compound & symmetry & case & functional & result \\
\hline
MgHgZn₂Te₄ (magnesium mercury zinc telluride) & P-4m2 & -1.5% axial strain in the [100] direction & PET-OMat-S (machine-learned potential) & atomic volume 32.3 A^3/atom \\
CdMnSeTe & Cm & +0.75% axial strain in the [100] direction & DFT (LDA) & magnetic moment per atom 0.00 μB/atom \\
B₆N₅P & R3 & -2.4% (0001) biaxial strain & GLLB-SC & hole effective mass mh* harmonically averaged over directions 0.741 m_e \\
Ta₄AlC₃ (tantalum aluminum carbide) & P6₃/mmc & -2.4% (0001) biaxial strain & r2SCAN+SOC & electronic density of states near the Fermi level (within about 0.4 eV) 0.302 states/eV per atom \\